a-HfO2 on monolayer MoS2, O atom (bonded to 1 H at 0.96 Å and 2 Hf at 2.10 to 2.16 Å; bonded to the added H; 1.1 Å into the amorphous HfO2 from the interface) at Cl on S's site with added H (charge 0; spin moment 2 μB; 0.5 Å into the monolayer MoS2 from the interface) in a stack / PBEsol ΔSCF on HSE06+D3(BJ) geometries (remark: atoms' shifts narrowly missed their lab check; one small model of the interface) / initial-state component of the O 1s CLS vs. the same atom in the defect-free cell 1.68 eV / final-state contribution to the O 1s core-level shift relative to the same atom without the defect 0.75 eV
clean monoclinic HfO2(001) surface, O atom (in HO2; bonded to O, and to Hf of the surface) of reacted H2O2 (split into HO2 (on Hf) and H (on O)), coverage 0.95 × 10¹⁴ cm⁻² / r2SCAN ΔSCF on r2SCAN+rVV10 geometries (remark: its lab check passed, but had no case like this; the surface is metastable, as it has a lower form; other products may be lower) / initial-state contribution to the O 1s core-level shift relative to the substrate peak 1.34 eV
bare In0.5Ga0.5As (110) substrate, O atom (bonded to H and C) of intact adsorbed acetic acid, coverage 0.69 × 10¹⁴ cm⁻² / r2SCAN ΔSCF on r2SCAN+rVV10 geometries (remark: not checked against measurements; the alloy is an ordered stand-in) / initial-state contribution to the O 1s core-level shift relative to O bonded to H and C in gaseous AcOH 1.08 eV
β-Ga2O3 (010) surface without adsorbates, O atom (in O2; bonded to O, and to Ga of the surface; accepting an H bond from O; one of 2 alike) of reacted H2O2 (split into O2 (on Ga) and 2 × H (on O)), coverage 0.73 × 10¹⁴ cm⁻² / r2SCAN ΔSCF on r2SCAN+rVV10 geometries (remark: its lab check passed, but had no case like this; the surface is metastable, as it has a lower form; other products may be lower) / initial-state contribution to the O 1s core-level shift relative to the substrate peak 0.92 eV
bare GaAs (110) substrate, O atom (bonded to C, and to Ga of the surface) of intact adsorbed HCOOH, coverage 0.74 × 10¹⁴ cm⁻² / r2SCAN ΔSCF on r2SCAN+rVV10 geometries (remark: not checked against measurements) / initial-state contribution to the O 1s core-level shift relative to O bonded to C in gas-phase HCOOH 1.83 eV
clean wz-ZnO(10-10) surface, surface O atom (bonded to 2 Zn, and to Cl of the adsorbate; level with the adsorbate-free surface's top heavy atom) beside reacted ClF3 (split into ClF2 (on O and Zn) and F (on Zn)), coverage 0.75 × 10¹⁴ cm⁻² / r2SCAN ΔSCF on r2SCAN+rVV10 geometries (remark: its lab check passed, but had no case like this; other products may be lower) / initial-state contribution to the O 1s core-level shift relative to the substrate peak 2.64 eV
amorphous Al2O3 on amorphous InGaZn4O7, O atom (bonded to 3 Zn at 1.96 to 2.04 Å and 1 In at 2.14 Å; 2.9 Å from the defect's centre; 2.8 Å into the amorphous InGaZn4O7 from the interface) at an O vacancy with added N (charge 0; spin moment 1 μB; 2.2 Å into the amorphous InGaZn4O7 from the interface) in a stack / PBEsol ΔSCF on HSE06 geometries (remark: atoms' shifts narrowly missed their lab check; one small model of the interface) / initial-state component of the O 1s CLS vs. the same atom in the defect-free cell 0.19 eV / final-state contribution to the O 1s core-level shift relative to the same atom without the defect -0.28 eV
amorphous SiO2 with 4.1 OH groups/nm², O atom (in C2H5OSb; bonded to C and Sb) of the adsorbed product of the step O-H* + O-Sb(OEt)2* → (O)2Sb(OEt)* + EtOH (earlier: Sb(OEt)3 binds at O-H and loses OEt as EtOH), coverage 0.69 × 10¹⁴ cm⁻² / r2SCAN ΔSCF on r2SCAN+rVV10 geometries (remark: its lab check passed, but had no case like this; one small patch, and a learned potential made the glass; the surface is metastable, as it has a lower form; the product may have lower forms) / initial-state contribution to the O 1s core-level shift relative to the substrate peak -0.59 eV
clean Co(0001), O atom (in C11H10Co2O5; bonded to C; O-C 1.14 Å) of the adsorbed product of the step CCTBA → CO* + C11H10Co2O5* (CCTBA dissociates at its Co-C bond), coverage 1.19 × 10¹⁴ cm⁻² / r2SCAN ΔSCF on r2SCAN+rVV10 geometries (remark: not checked against measurements; the product may have lower forms) / initial-state part of the O 1s shift (relative to O bonded to C in gaseous CCTBA, after adding the adsorbate-free surface's work function) 0.17 eV
bilayer of a-Al2O3 on top of a-SiO2, O atom (bonded to 2 Si at 1.61 to 1.62 Å with an angle of 150°; 2.3 Å from the defect's centre; 6.5 Å into the amorphous SiO2 from the other interface) at an O vacancy (charge +1; spin moment 1 μB; 5.9 Å into the amorphous SiO2 from the interface) in a stack / PBEsol ΔSCF on HSE06 geometries (remark: atoms' shifts narrowly missed their lab check; one small model of the interface; includes this model's interface dipole) / initial-state part of ΔE_B(O 1s) w.r.t. the mean E_B of interior sites in amorphous Al2O3 with the defect absent 0.96 eV / O 1s final-state shift, referenced to the mean peak position in the interior of the pristine amorphous Al2O3 0.43 eV
hydroxylated bixbyite In2O3(111) surface with 3.4 bridging OH groups per nm², surface O atom (bonded to Mo of the adsorbate; 3.5 Å above the adsorbate-free surface's top heavy atom) beside reacted MoF6 (split into F5MoO (with O from the slab, on In) and F (on In)), coverage 0.56 × 10¹⁴ cm⁻² / r2SCAN ΔSCF on r2SCAN+rVV10 geometries (remark: its lab check passed, but had no case like this; other products may be lower) / initial-state contribution to the O 1s core-level shift relative to the substrate peak 2.47 eV
β-Si3N4 (10-10) with surface densities of 4.5 nm⁻² for NH2 and 4.5 nm⁻² for NH, O atom (in CHO2; bonded to C; accepting an H bond from N) of the adsorbed product of the step NH2* + HCOOH → O2CH* + NH3, coverage 0.76 × 10¹⁴ cm⁻² / r2SCAN ΔSCF on r2SCAN+rVV10 geometries (remark: not checked against measurements; the product may have lower forms) / initial-state contribution to the O 1s core-level shift relative to O bonded to C in gas-phase HCOOH -0.55 eV
La2O3(0001) (hexagonal, hydroxylated, 10.0 OH/nm²), surface O atom (bonded to 2 H and 2 La; donating an H bond to Cl, donating an H bond to O; 0.2 Å above the adsorbate-free surface's top heavy atom) beside intact adsorbed HfCl4, coverage 0.83 × 10¹⁴ cm⁻² / r2SCAN ΔSCF on r2SCAN+rVV10 geometries (remark: its lab check passed, but had no case like this; one of several forms of this termination; the surface is metastable, as it has a lower form; the substrate's O line converged slowly; a bond of the surface opens) / initial-state contribution to the O 1s core-level shift relative to the substrate peak 2.19 eV
hydroxylated α-Al2O3(0001) (15.3 bridging OH/nm²), O atom (bonded to W; accepting an H bond from O) of intact adsorbed WOCl4, coverage 0.73 × 10¹⁴ cm⁻² / r2SCAN ΔSCF on r2SCAN+rVV10 geometries (remark: not checked against measurements; a bond of the surface opens) / initial-state contribution to the O 1s core-level shift relative to O bonded to W in gas-phase WOCl4 -2.04 eV
interface model of monoclinic HfO2(001) on a-SiO2, O atom (bonded to 4 Hf at 2.11 to 2.36 Å; 2.3 Å from the defect's centre; 5.2 Å into the monoclinic HfO2 from the interface) at an O vacancy (charge +1; spin moment 1 μB; 5.9 Å into the monoclinic HfO2 from the interface) in a stack / PBEsol ΔSCF on HSE06 geometries (remark: atoms' shifts narrowly missed their lab check; one small model of the interface) / initial-state component of the O 1s CLS vs. the same atom in the defect-free cell 0.53 eV / final-state contribution to the O 1s core-level shift relative to the same atom without the defect -0.10 eV
SiO2 film on the Si(001) substrate in model 2, O atom (bonded to 2 Si at 1.62 to 1.64 Å with an angle of 133°; 2.6 Å from the defect's centre; 1.5 Å into the amorphous SiO2 from the interface) at interstitial H (charge 0; spin moment 1 μB; 0.1 Å into the Si from the interface) in a stack / PBEsol ΔSCF on HSE06 geometries (remark: atoms' shifts narrowly missed their lab check; one small model of the interface) / initial-state part of ΔE_B(O 1s) w.r.t. the mean E_B of interior sites in amorphous SiO2 with the defect absent 0.18 eV / O 1s final-state shift, referenced to the mean peak position in the interior of the pristine amorphous SiO2 -0.79 eV